{"formula": "clean NiSi(010) (Pnma setting, b the shortest axis)", "case": "surface Si atom (bonded to 4 Ni and Si, and to Cl of the adsorbate; level with the adsorbate-free surface's top heavy atom; one of 3 alike) beside reacted GeCl4 (split into Cl3Ge (on Ni and Si) and Cl (on Si)), adsorbate coverage of 0.89 per nm²", "xc": "r²SCAN+rVV10", "remark": "the thin slab distorts; the surface is metastable, as it has a lower form; other products may be lower", "shortest Si–Ni bond length [Å]": 2.24, "largest bonded Si–Ni distance [Å]": 2.39, "silicon–silicon bond length [Å]": 2.49, "distance from surface Si to the bonded Cl atom of the adsorbate [Å]": 2.20}